Computed values

Within r²SCAN with a full core hole, an O atom (neighbours Zn at 1.94 Å (which has 4 O), In at 2.07 Å (6 O), In at 2.14 Å (5 O)) in amorphous oxide with a metal composition of In:Ga:Zn = 3:1:1 (defect-free, quenched sample 1, 1 eV broadening, energy scale calibrated to ZnO's measured peak) (remark: such values missed their lab check; a learned potential made the glass) is found to have an onset of the O K-edge absorption (where the cross-section reaches 0.25 Mb) of 531.03 eV, a centroid of the O K-edge absorption (over 528 to 548 eV) of 538.31 eV, a peak energy of the O K-edge absorption (1st of 3 peaks) of 533.1 eV, a peak energy of the O K-edge absorption (2nd of 3 peaks) of 535.7 eV and a peak energy of the O K-edge absorption (3rd of 3 peaks) of 540.5 eV.
An O atom (neighbours Ga at 1.83 Å (which has 5 O), In at 2.05 Å (5 O), In at 2.12 Å (5 O)) in amorphous ternary oxide containing indium and gallium in a mole ratio of 1 to 1 (defect-free, quenched sample 4, 1 eV broadening, energy scale calibrated to ZnO's measured peak) was studied in r²SCAN with half a core hole (remark: such values missed their lab check; a learned potential made the glass), where its onset of the O K-edge absorption (where the cross-section reaches 0.25 Mb) equals 531.94 eV, its centroid of the O K-edge absorption (over 528 to 548 eV) equals 538.87 eV and its peak energy of the O K-edge absorption (the only peak) equals 538.0 eV.